Calculated properties

paraelectric Al2BaO4, substitutional sulfur impurity at the oxygen site (S_O) (5-fold site), 1/24 substitution
functional: r2SCAN+rVV10
substitution energy E_sub: 3.51 eV

PbCl2-type Cl2Eu, neutral lithium interstitial (Li_i), 24-site supercell, μ_Eu at the Eu-rich limit
functional: DFT (PBEsol)
E_f: 1.33 eV

(0 0 1) monoclinic PbTe4Y2 surface (C2/m, no. 12), 13.6 Å thick
functional: DFT-LDA
remark: doubtful: it includes the strain energy of another functional's geometry
γ_surf: 0.69 J m-2

Mg2LaPd (Cmcm)
functional: DFT (PBEsol)
E_form: -0.51 eV/atom

(10-10) trigonal IrPt2 surface (P-3m1, no. 164), 16.7 Å thick
functional: MS0
electron work function: 5.59 eV

tetragonal Al12NbZr3 (P4mm, no. 99), neutral zirconium on the aluminum site (Zr_Al) (site 1 of 8), 64-atom supercell, referenced to the pure elements
functional: r2SCAN+SOC
E_f: 0.79 eV

FeTaZr2, film with its surfaces parallel to the (110) planes, approximately 9 Å thick
functional: DFT (PBEsol)
remark: doubtful
maximum local spin moment: 0.000 μ_B

(1 0 0) tetragonal PbS5Sr4 surface (I4/mmm, no. 139), 4.2 Å thick
functional: r2SCAN meta-GGA
electron affinity: 2.13 eV

monoclinic AgIIn2Te3 (Cm, no. 8)
functional: r2SCAN meta-GGA
calculated largest energy gap near the Fermi level: 0.860 eV
calculated E_gap (HOMO-LUMO): 0.860 eV

GaAl2PSb2 (Cm), Si substituting for P, 1 in 6
functional: r2SCAN meta-GGA
substitution energy E_sub: 1.94 eV

tetragonal Ru4Si3V (P4/mmm, no. 123)
functional: BEEF-vdW
net magnetic moment μ: 0.12 Bohr magnetons per atom

rhombohedral Pb3S2Se3Sn2 (R3m, no. 160)
functional: HSE06 hybrid DFT
lattice parameter a: 4.263 Å
unit cell dimension c: 52.21 Å
mass density: 7.032 g/cc
mean nearest-neighbour distance: 2.983 Å
min. internuclear distance: 2.954 Å

CaAg6Ga4 (P-6m2), Zn substituting for Ga (10-fold site), 12.5% Zn
functional: r2SCAN meta-GGA
near-Fermi-level density of states (DOS, window half-width ≈ 0.4 eV): 0.330 states/eV per atom

Cd3HgZn2S6 (P3m1)
functional: r2SCAN meta-GGA
lattice parameter a: 8.064 Å
unit cell dimension c: 20.00 Å

orthorhombic HgMgSe2 (Pmn2_1, no. 31)
functional: r2SCAN meta-GGA
modulus of rigidity (Hill average): 15.60 GPa
Young's modulus (Voigt–Reuss–Hill average): 42.35 GPa
Voigt-Reuss-Hill Poisson ratio ν_VRH: 0.357
longitudinal sound speed in the polycrystalline material: 3.508 km/s
polycrystalline shear wave velocity: 1.653 km/s
Debye temperature from elastic constants: 182.7 K

Sc5Si2Te2, film with its surfaces parallel to the (001) planes, thickness: approx. 11 Å, indexing: ordered cell, substitution: Ga for outermost Sc
functional: HISS
electron work function: 4.11 eV

BaAgSi (P63/mmc), (11-20) surface, 6.6 Å film
functional: HSE06 hybrid DFT
remark: doubtful: it includes the strain energy of another functional's geometry
γ_surf: 0.73 J m-2

Hf7TaC6N2 (Cm), neutral Ta-on-Hf antisite (site 6 of 7), 48-atom cell, from the pure elements
functional: DFT (PBEsol)
E_f: 0.62 eV

(1 1 0) tetragonal NiTa8 surface (I4/mmm, no. 139), 6.7 Å thick
functional: r2SCAN+rVV10
electron work function: 4.97 eV

YbCrO3 (Pnma), neutral O interstitial, 40-atom cell
functional: DFT (PBEsol)
max. displacement of host atoms: 0.508 Å

TiMnGaC (P63mc), (10-10) surface, 12.8 Å film
functional: DFT (PBEsol)
mean nearest-neighbour distance: 2.104 Å
film thickness measured between the outermost atomic centers: 11.97 Å
min. internuclear distance: 1.891 Å

monoclinic Al3CoNi3Pt (Pm, no. 6), neutral aluminum on the nickel site (Al_Ni) (site 2 of 3), 24-atom supercell, referenced to the pure elements
functional: AM05
remark: doubtful: it includes the strain energy of another functional's geometry
E_f: 0.23 eV

(1 1 1) cubic OSn2Ti6 surface (Fm-3m, no. 225), 14.3 Å thick
functional: r2SCAN+D3(BJ)
electron work function: 4.29 eV

tetragonal Al4GaNi18Si (I4/mmm, no. 139)
functional: TASK
net magnetic moment μ: 0.19 Bohr magnetons per atom